{"compound": "aluminum nitride", "system": "N-site C next to Al-site Li, charge 0, spin 1/2, about Cs symmetry, nucleus: Al with 4 N at 1.86 to 2.04 Å, 3.21 Å from the atom with the most spin, mean of 2 alike", "method": "DD-PBE0 on HSE06 geometries", "remark": "this charge is never the stable one; the isotropic part lacks core polarization", "isotropic component of the aluminum-27 hyperfine interaction [MHz]": 29.2, "²⁷Al anisotropic hyperfine constant b (A∥ = a + 2b) [MHz]": 3.32}
{"compound": "alpha-Al2O3", "space_group": "R-3c", "system": "Nb on Al's site, charge 0, spin 1, about C3 symmetry, nucleus: Al with 6 O at 1.84 to 1.98 Å, 3.57 Å from the atom with the most spin, mean of 3 alike", "method": "r2SCAN on HSE06 geometries", "remark": "the isotropic part lacks core polarization", "isotropic component of the aluminum-27 hyperfine interaction [MHz]": 8.74, "²⁷Al anisotropic hyperfine constant b (A∥ = a + 2b) [MHz]": 0.70}